## Zr3Ag2In4 (C2/m)
r²SCAN results
permittivity at 633 nm (ε1): 3.4
permittivity at 633 nm (ε2): 16

## CaAg₃Zn₂ (P6₃/mmc, hexagonal)
r²SCAN results
permittivity at 633 nm (ε1): -14
permittivity at 633 nm (ε2): 11

## Ba2Sn3Ge (Pmm2)
r²SCAN results
permittivity at 633 nm (ε1): 1.8
permittivity at 633 nm (ε2): 13

## Ba₂Au₃In (Fmmm, orthorhombic)
r²SCAN results
permittivity at 633 nm (ε1): -6.7
permittivity at 633 nm (ε2): 12

## ScNi₆As₄ (P6̄m2, hexagonal)
r²SCAN results
permittivity at 633 nm (ε1): 2.4
permittivity at 633 nm (ε2): 15

## Ag₃Zr₃S₈ (R3̄m, rhombohedral)
r²SCAN results
permittivity at 633 nm (ε1): 9.6
permittivity at 633 nm (ε2): 4.7

## Ba₂Ca₂BiSbN (I4mm, tetragonal)
r²SCAN+rVV10 results
permittivity at 633 nm (ε1): 6.0
permittivity at 633 nm (ε2): 1.2

## Nb2W (I4/mmm)
r²SCAN results
permittivity at 633 nm (ε1): -2.0
permittivity at 633 nm (ε2): 24